Simulation summary

HSE06 on r²SCAN geometries predicts that an O atom (bonded to 1 In and 2 Ga; 2.89 Å from the defect) at interstitial H (charge -1; as H on metal; nearest metals In at 1.7 Å, In at 2.0 Å, Ga at 3.2 Å, Ga at 3.5 Å and In at 3.5 Å) in amorphous oxide of In and Ga in the atomic ratio 1:1 (remark: such values missed their lab check; a learned potential made the glass; usually not the lowest form at this charge; includes a lasting rearrangement of the glass) has an oxygen-17 quadrupolar coupling C_Q of 4.71 MHz.
transition-state theory on optB88-vdW//r²SCAN+rVV10 (no better than guessing on published processes) predicts that the initial uptake of (diisopropylamino)silane after the inhibitor aniline (100 Pa; a layer with a one-molecule gap in each cell wherever it stays) on bare W(110) vs. amorphous Si$_{3}$N$_{4}$ (4.3 nm⁻² NH$_{2}$, 4.3 nm⁻² NH) (P$_{prec}$ = 10 Pa) (remark: r2SCAN+rVV10 missed its lab check on sticking probabilities; first steps on ideal surfaces, not a film's selectivity; one patch of a glass that a learned potential made; the slab has a lower form; this approach missed its lab check on selectivity; uptake on Si3N4 may be too low; uptake on W(110) may be too high) has a base-10 logarithm of the uptake rate on W(110) relative to Si$_{3}$N$_{4}$ at 150 °C of 11.4, a base-10 logarithm of the uptake rate on W(110) relative to Si$_{3}$N$_{4}$ at 250 °C of 10.4 and a base-10 logarithm of the uptake rate on W(110) relative to Si$_{3}$N$_{4}$ at 350 °C of 9.8.
PBEsol ΔSCF on r²SCAN+rVV10 geometries gives a Zn atom (bonded to 2 Cl, and to 3 Cu of the surface) of intact adsorbed ZnCl2 on Cu(111) (clean surface) (θ = 1.14 nm⁻²) (remark: not checked against measurements; at best metastable, as a reacted form is lower) a Zn 2p3/2 binding energy shift relative to Zn bonded to 2 Cl in gas-phase ZnCl$_{2}$, with the work function of the adsorbate-free surface added of -4.17 eV.
r²SCAN+rVV10 predicts that a free-standing (111) film of 8 cation layers cut from monoclinic (P21/c) Hf0.5Zr0.5O2 (Hf and Zr in alternate planes, bare) (remark: not checked against measurements) has an interlayer spacing between cation layers 1 and 2 (numbered from the surface, averaged over both faces) of 2.819 angstrom, an interlayer spacing between cation layers 2 and 3 (numbered from the surface, averaged over both faces) of 2.830 angstrom, an interlayer spacing between cation layers 3 and 4 (numbered from the surface, averaged over both faces) of 2.829 angstrom and an interlayer spacing between cation layers 4 and 5 (numbered from the surface, averaged over both faces) of 2.828 angstrom.
a collision-limit estimate on ωB97M(2)//PBE0-D3(BJ) gives the gas-phase reaction GeMe3(StBu) → GeMe3 + StBu (remark: not checked against measurements) an upper bound on log10(k∞/s⁻¹) at 200 °C of -17.5, an upper bound on log10(k∞/s⁻¹) at 300 °C of -11.0 and an upper bound on log10(k∞/s⁻¹) at 400 °C of -6.5.
r²SCAN on r²SCAN+rVV10 geometries gives a Cl atom (bonded to Ga of the surface) of the adsorbed product of the step HfCl4 → HfCl3* + Cl* on pristine GaAs(110) (θ = 0.74 nm⁻²) (remark: the product may have lower forms) a Bader charge on Cl in the ground state of -0.62 e, a Bader atomic charge q(Cl) in the core-hole final state, hole charge counted of 0.05 e and a change in adsorbate Bader electron population from the ground state to the core-hole state (overestimates electron transfer) of 0.25.
PBE0-D3(BJ)//ωB97X-D3(BJ) gives dissociative electron capture by gaseous BFI to give BF + I⁻ (remark: not checked against measurements) a thermochemical threshold E$_{th}$(0 K) of -1.35 eV.
optB88-vdW//r²SCAN+rVV10 predicts that triethylaluminium adsorbed on a full inhibitor layer of (dimethylamino)trimethylsilane (bound by SiMe3(NMe2) → SiC5H14N* + ½ H2; 2.0 per nm²) on bare Mo(110) slab (lateral cell area: 1.54 nm²) (remark: not checked against measurements; the inhibitors move aside, over an unknown barrier) has a molecular E$_{ads}$, negative for exothermic adsorption of -1.05 eV.